{"compound": "Li3SbNi2O6", "space_group": "C2/m", "system": "C2/m order with 56% unlike pairs", "method": "DFT-PBEsol", "remark": "doubtful: it includes the strain energy of another functional's geometry", "energy difference ΔE with respect to the C2/m arrangement having 67% dissimilar-atom pairs [meV atom⁻¹]": 38.98}
{"compound": "Zr2SnPtS8", "space_group": "C2/m", "system": "C2/m order with 33% unlike pairs", "method": "revPBE", "remark": "doubtful: it includes the strain energy of another functional's geometry", "energy difference ΔE with respect to the C2/m arrangement having 67% dissimilar-atom pairs [meV atom⁻¹]": -24.42}
{"compound": "VTaNbC3", "space_group": "Cm", "method": "DFT-PBE", "remark": "doubtful: it includes the strain energy of another functional's geometry", "energy difference ΔE with respect to the C2/m arrangement having 67% dissimilar-atom pairs [meV atom⁻¹]": 0.124}
{"compound": "Zr2TiSnS8", "space_group": "C2/m", "system": "C2/m order with 33% unlike pairs", "method": "PET-OMat-S+D3(BJ) (machine-learned potential)", "energy difference ΔE with respect to the C2/m arrangement having 67% dissimilar-atom pairs [meV atom⁻¹]": -21.07}